First-principles data

clean TiN(100) vs. a-SiO2 with 4.1 OH/nm², initial uptake of bis(tert-butylimido)bis(dimethylamido)molybdenum after the inhibitor trimethoxy(propyl)silane (100 Pa; a layer with a one-molecule gap in each cell wherever it stays), under 10 Pa of precursor
functional: transition-state theory on r2SCAN+rVV10 (no better than guessing on published processes)
remark: this method missed its lab check on sticking probabilities; first steps on ideal surfaces, not a film's selectivity; one patch of a glass that a learned potential made; the limits are for a further step that takes 1 s or no time; the slab has a lower form; this approach missed its lab check on selectivity; uptake on SiO2 may be too high; uptake on TiN(100) may be too high
lower bound of log10 of the TiN(100)-to-SiO2 uptake-rate ratio at 150 °C: -14.4
upper bound on log10(r_TiN(100)/r_SiO2) at 150 °C: -11.1